| Compound | Symmetry | System | Method | Remark | E_f [eV] | expt. |
|---|---|---|---|---|---|---|
| Pb4Se3Te | R-3m | neutral selenium vacancy (site 1 of 2), 32-atom cell, from the pure elements | PBEsol | - | 2.24 | - |
| GeSi3 | P2/m | neutral silicon vacancy (next to 4 Si), 32-atom cell, Si-rich | PBEsol | - | 2.67 | - |
| Mo2NbS3Se3 | P3m1 | neutral molybdenum on the niobium site, 36-atom cell, from the pure elements | PET-OMAD-S (machine-learned potential) | doubtful: it includes the strain energy of another functional's geometry | 0.38 | - |
| Cu | Fm-3m | neutral vacancy, 27-atom cell, from the pure elements | PBE+D3 | doubtful: it includes the strain energy of another functional's geometry | 1.30 | Cu (Fm-3m): vacancy formation energy = 1.18 eV (single crystal, effective enthalpy, mono- and divacancies not separated, preliminary, differential thermal expansion) |
| Ge2SiSn | R3m | neutral germanium vacancy (next to 3 Si and 1 Sn), 28-atom cell, from the pure elements | PET-OMAD-S (machine-learned potential) | - | 1.32 | - |
| AlAs6Ga4Sc | Cm | neutral hydrogen in an interstitial position, 36-atom cell, from the pure elements | PBEsol | doubtful: it includes the strain energy of another functional's geometry | 0.62 | - |
| SiTa2 | I4/mcm | neutral tantalum vacancy, 24-atom cell, Ta-rich | PET-MAD-S 1.6 (machine-learned potential) | - | 3.04 | - |
| C54 Si2Ti | Fddd | neutral boron in an interstitial position, 36-atom cell, Si-rich | PBEsol | - | 0.71 | - |
| Co2RhTa | P4/mmm | neutral rhodium vacancy, 32-atom cell, from the pure elements | MACE-MPA-0 (machine-learned potential) | - | 2.67 | - |
| AlGa2InO6 | Cm | neutral oxygen vacancy (next to 2 Ga), 30-atom cell, from the pure elements | MACE-MPA-0 (machine-learned potential) | - | 4.36 | - |
| MoS2Te2W | Pmn2_1 | neutral sulfur vacancy (site 2 of 2), 24-atom cell, from the pure elements | PBE+D3(BJ) | - | 3.19 | - |
| CSi7 | Amm2 | neutral oxygen in an interstitial position, 32-atom cell, Si-rich | r2SCAN | - | -3.20 | - |
| HfO4Zr | P-42_1m | neutral hafnium on the zirconium site, 24-atom cell, from the pure elements | PET-OMat-S (machine-learned potential) | - | -0.39 | - |
| H4Li4Rh | I4/m | neutral hydrogen vacancy, 36-atom cell, from the pure elements | r2SCAN | doubtful: it includes the strain energy of another functional's geometry | 0.90 | - |
| Au5Cu3 | I4/mmm | neutral copper vacancy (next to 10 Au and 2 Cu), 32-atom cell, Au-rich | SevenNet-l3i5 (machine-learned potential) | - | 0.41 | - |
| Ge3N8Si3 | Imm2 | neutral silicon vacancy (6-fold site), 28-atom cell, from the pure elements | PBEsol | doubtful: it includes the strain energy of another functional's geometry | 8.87 | - |
| Ir2NiPtSi4 | Pm | neutral iridium on the platinum site, 32-atom cell, from the pure elements | PET-OMat-S (machine-learned potential) | - | 0.03 | - |
| BiSeI | Pnma | neutral I-on-Se antisite, 24-atom cell, from the pure elements | LDA | doubtful: it includes the strain energy of another functional's geometry | -0.01 | - |
| SnSi4C5 | R3m | neutral Sn-on-Si antisite (site 3 of 4), 30-atom cell, from the pure elements | PBE | - | 2.34 | - |
| MoN | P6_3/mmc | neutral nitrogen vacancy, 32-atom cell, N-rich | LDA | doubtful: it includes the strain energy of another functional's geometry | 2.24 | - |
| As4BaCd4Sr | P-3m1 | neutral cadmium on the arsenic site (4-fold site), 30-atom cell, from the pure elements | r2SCAN | - | 2.95 | - |
| K2AlF5 | P4/mmm | neutral K vacancy, 32-atom cell, from the pure elements | PBEsol | - | 6.58 | - |
| InP3 | R-3m | neutral indium vacancy, 32-atom cell, In-rich | PBE+D3(BJ) | doubtful: it includes the strain energy of another functional's geometry | 3.06 | - |
| HgS4Zn3 | Pm | neutral zinc vacancy (site 3 of 3), under +2% of biaxial strain in the (010) plane ({11-20} on the underlying hexagonal axes), 32-atom cell, from the pure elements | optB88-vdW | - | 3.74 | - |
| Al2AsIn2P3 | P1 | neutral phosphorus on the aluminum site (next to 2 As and 2 P), under +0.5% of biaxial strain in the (001) plane (on the ordered crystal's own axes), 32-atom cell, from the pure elements | MACE-MPA-0 (machine-learned potential) | - | 2.34 | - |
| Mn2NH | R-3m | neutral N vacancy, 28-atom cell, from the pure elements | PET-OMat-S (machine-learned potential) | - | 0.37 | - |
| M-NbO4Y | - | neutral oxygen vacancy (3-fold site), 24-atom cell, from the pure elements | MACE-MPA-0+D3(BJ) (machine-learned potential) | - | 5.89 | - |
| Hf3S6Se2Sn | - | neutral sulfur vacancy (next to 2 Hf and 1 Sn) in a sheet, 36-atom cell, from the pure elements | r2SCAN | - | 1.74 | - |
| Bi2Sb2SeTe5 | Cm | neutral selenium on the bismuth site (site 2 of 2), 30-atom cell, from the pure elements | PBE+D3(BJ) | - | 1.35 | - |
| orthorhombic BaBr2 | Pnma | neutral Ba vacancy, 24-atom cell, Br-rich | r2SCAN | - | 0.69 | - |
| Cu2Mg Laves phase | - | neutral oxygen in an interstitial position, 24-atom cell, Cu-rich | SCAN | doubtful: it includes the strain energy of another functional's geometry | -2.21 | - |
| HfO8SiSn2 | Cmm2 | neutral oxygen vacancy (site 1 of 4), 24-atom cell, from the pure elements | MACE-MPA-0+D3(BJ) (machine-learned potential) | - | 4.93 | - |